Compound	Space group	Case	Functional	Lowest optical phonon frequency at Γ (imaginary shown as negative) [cm⁻¹]
ordered W0.5Mo0.5O3	P21, No. 4	-	SevenNet-l3i5 (machine-learned potential)	35.59
SnSi7	P-43m	+1% biaxial strain in the (001) plane, other dimensions held	PET-OMAD-S (machine-learned potential)	87.19